Computed values

According to HISS, a Si vacancy with N in place of C beside it near the interface of nitrided SiO2 on the polar faces of 4H-SiC (3.2 Å into 4H-SiC from interface 1, Si face (0001) of 4H-SiC against nitrided SiO₂) (remark: one site in one model; includes a wider rearrangement of the stack; a broken-symmetry spin state; the same calculation in HSE06 missed its lab check) has a transition level above valence band of 4H-SiC (+1/0) of 0.52 eV.